CaYPt2 [P4/mmm], (110) surface, 7.3 Å film by DFT-HSE06 (remark: doubtful) → density of electronic states g(E) within roughly 0.2 eV on either side of the Fermi level 0.465 states/eV per atom